We ran r2SCAN+D3(BJ) on orthorhombic TeSeO4 (space group Pmc2_1) (remark: doubtful: the cell and its end members may not have kept one structure) and found that its SeO2–TeO2 mixing energy (Pmc21 endmembers as reference) is -4.125 meV atom⁻¹.
We ran PET-MAD-S 1.6 (machine-learned potential) on a Te(As) center (site 3 of 3) in tetragonal Al6As5Sb (space group P-4m2) (site fraction 1/20) and found that its ΔE_sub is 0.3 eV.
We ran DFT (PBEsol) on tetragonal MgMnSi (space group P4/nmm) and found that its formation enthalpy is -0.3 eV atom⁻¹.
When La substituting for Sc in Sc2AsS (space group R-3m) (1 in 14) is calculated with OFR2 (remark: doubtful: it includes the strain energy of another functional's geometry), the ΔE_sub is 0.1 eV.
When the (10-11) surface plane of rhombohedral Ru3Co2Ni2 (space group R-3m) (film thickness 8.9 Å) is calculated with r2SCAN meta-GGA, the mean density of states in a window of roughly ±0.2 eV centred on E_F is 1.085 states/eV per atom, the spin polarization around the Fermi energy is -18.69 % and the maximum site-projected spin moment is 2.119 μ_B.
When tetragonal Ru3RhAl4 (space group I4/mmm) is calculated with DFT-LDA (remark: doubtful: it includes the strain energy of another functional's geometry), the formation enthalpy is -0.8 eV atom⁻¹.
We ran WC on a V(Ba)^{0} center (3-fold site) in monoclinic Ba3Sc2Bi4 (space group C2/m) (27-atom cell, chemical potentials of the pure elements) (remark: doubtful: it includes the strain energy of another functional's geometry) and found that its defect formation enthalpy ΔH_f is 4.0 eV.
We ran PET-OMat-S (machine-learned potential) on tetragonal HfPd5In4 (space group P4/mmm) and found that its atomic volume is 18 Å^3/atom.